First-principles data

formula & space group & system & theory & result \\
\hline
cubic Cu₃S₂ & Pn3̄m & - & r²SCAN & minimum plasma energy over polarizations 3.89 eV; flat-surface solar absorptance 58 %; luminous transmittance in daylight (200 nm film) 15 %; R(633 nm) 7 %; quasi-static Q_LSPR (−ε1/ε2) at 633 nm 0.00; polarization-dependent reflectance difference (633 nm) 0 points \\
trigonal Cd₃Si₈C₈ & P3m1 & wavelength: 450, thickness: 10 & GGA-PBEsol & minimum plasma energy over polarizations 0.00 eV; intermediate-to-maximum principal plasma frequency ratio 1; width of the transparency window above the lowest plasmon 0.00 eV; R(450 nm) 13 %; quasi-static Q_LSPR (−ε1/ε2) at 450 nm 0.00; perceptual lightness L* 76 \\
trigonal Pd₂RhCsSb₂ & P3̄m1 & wavelength: 633, thickness: 10 & GGA-PBEsol & minimum plasma energy over polarizations 0.50 eV; intermediate-to-maximum principal plasma frequency ratio 1; R(633 nm) 51 %; quasi-static Q_LSPR (−ε1/ε2) at 633 nm 0.17; perceptual lightness L* 70; a* (+ red, − green) 9 \\
Y2HgZn3 & P6/mmm & wavelength: 633, thickness: 10 & GGA-PBE & minimum plasma energy over polarizations 4.06 eV; R(633 nm) 54 %; quasi-static Q_LSPR (−ε1/ε2) at 633 nm 0.43; perceptual lightness L* 72; a* (+ red, − green) 8; yellowness (b*) 4 \\
cubic CdCu₂Zr & Fm3̄m & - & r²SCAN & minimum plasma energy over polarizations 4.33 eV; flat-surface solar absorptance 48 %; quasi-static Q_LSPR (−ε1/ε2) at 633 nm 0.04; R(633 nm) 43 %; visible light transmittance of a 10 nm thick film 38 % \\
hexagonal AlScB₄ & P6/mmm & - & r²SCAN & minimum plasma energy over polarizations 5.15 eV; flat-surface solar absorptance 48 %; quasi-static Q_LSPR (−ε1/ε2) at 555 nm 0.00; R(555 nm) 22 %; luminous transmittance in daylight (10 nm film) 61 %; polarization-dependent reflectance difference (555 nm) 9 points \\
cubic AlZrOs₂ & Fm3̄m & wavelength: 633, thickness: 10 & GGA-PBE & minimum plasma energy over polarizations 4.85 eV; lowest plasmon energy 20.61 eV; R(633 nm) 52 %; quasi-static Q_LSPR (−ε1/ε2) at 633 nm 0.00; perceptual lightness L* 79; a* (+ red, − green) -6 \\
tetragonal RuYAsO & P4/nmm & wavelength: 633, thickness: 10 & GGA-PBEsol & minimum plasma energy over polarizations 0.49 eV; R(633 nm) 48 %; quasi-static Q_LSPR (−ε1/ε2) at 633 nm 0.00; perceptual lightness L* 76; a* (+ red, − green) -4; yellowness (b*) 9 \\